[PW91] TiHfS₂Se₂, sheet, +1.5% uniaxial strain along the shortest lattice vector, other dimensions fixed: valence band maximum below the vacuum level = 5.69 eV